Calculated properties

[DD-r²SCANH] Pb5Ge3O8 (#107): calculated minimum direct band gap = 2.035 eV, median optical transition energy E_med = 6.006 eV